Q: What does r²SCAN on r²SCAN+rVV10 geometries give for a C atom (in a molecule with no bond to the surface; bonded to 3 H and Hf) of intact adsorbed Hf(MeCp)2Me(OMe) on amorphous SiO$_{2}$ surface with Si-CH$_{3}$ species at an areal density of 4.1 nm⁻² (coverage 0.69 per nm²) (remark: one small patch, and a learned potential made the glass)?
A: The Bader charge of C (ground state) is -0.37 e, the Bader charge of C (with the core hole, counting its charge) is -1.20 e and the adsorbate's gain of Bader electrons with the core hole (which overstates the charge transfer) is 0.03.